Simulation summary

| Compound | Space group | Case | Theory | Band gap of the r2SCAN run from which G0W0 starts [eV] |
|---|---|---|---|---|
| CdVO3 | Pnma, No. 62 | start: r²SCAN | DFT (r2SCAN) | 0.93 |